r2SCAN predicts that Sr2Pd3P3 (Immm) has a nearest-neighbour spacing d(P–P) of 2.26 Å, a minimum Pd–P interatomic distance of 2.41 Å, a minimum Sr–Pd interatomic distance of 3.14 Å and a minimum Sr–P interatomic distance of 3.18 Å.